1. hexagonal WHfN2 (#187): PBE Debye temperature from elastic constants 536.8 K
2. cubic PbCd3Se4 (#221): PBE Debye temperature from elastic constants 217.1 K
3. monoclinic PtNi2Ti2Si (#11): PET-OMat-S (machine-learned potential) Debye temperature from elastic constants 325.3 K
4. monoclinic ZnHg3S2Te2 (#8): Stillinger-Weber (force field) Debye temperature from elastic constants 180.6 K
5. KRbSn2O3 (R-3m): PBEsol Debye temperature from elastic constants 261.4 K
6. cubic RuCo3Al4 (#229): PET-MAD-S 1.6 (machine-learned potential) Debye temperature from elastic constants 657.9 K
7. tetragonal SrLi4N2 (#141): WC Debye temperature from elastic constants 496.3 K
8. BeCd2SSe2 (Imm2): PBE Debye temperature from elastic constants 250.2 K
9. hexagonal Y4SbAsS3 (#187): SevenNet-l3i5 (machine-learned potential) Debye temperature from elastic constants 227.4 K
10. monoclinic ordered In0.5Ga0.5P (#8): GFN1-xTB (tight binding) Debye temperature from elastic constants 323.4 K
11. Ba2CoCuO6 (P-3m1): SevenNet-0 (machine-learned potential) Debye temperature from elastic constants 262.2 K
12. monoclinic Cd2Hg3SeTe4 (#8): Stillinger-Weber (force field) Debye temperature from elastic constants 162.8 K
13. cubic Al8NiCo3Fe4 (#221): PBE Debye temperature from elastic constants 653.7 K
14. triclinic SnGeSi2O8 (#1): rigid-ion Morse (force field) Debye temperature from elastic constants 277.1 K
15. In3AlN4 (Pm): PET-OMAD-S (machine-learned potential) Debye temperature from elastic constants 435.7 K
16. tetragonal ZnPtY (#107): PBEsol Debye temperature from elastic constants 214.0 K
17. monoclinic Ga2Te2S (#9): PBE Debye temperature from elastic constants 180.8 K
18. ScGaO3 (C2/m): MACE-MPA-0 (machine-learned potential) Debye temperature from elastic constants 565.7 K
19. cubic RuMo3 (#225): PBE Debye temperature from elastic constants 382.8 K
20. cubic ordered CdTe0.25Se0.75 (#215): revPBE+D3(BJ) Debye temperature from elastic constants 149.2 K
21. tetragonal Zn2SO (#115): PBEsol+D3 Debye temperature from elastic constants 359.5 K
22. HfGeO4 (Pc): MACE-MPA-0+D3(BJ) (machine-learned potential) Debye temperature from elastic constants 485.8 K
23. TiBiScRuO6 (R3): SevenNet-l3i5 (machine-learned potential) Debye temperature from elastic constants 313.4 K
24. orthorhombic GaIn3P2Sb2 (#42): PBEsol (remark: doubtful) Debye temperature from elastic constants 245.9 K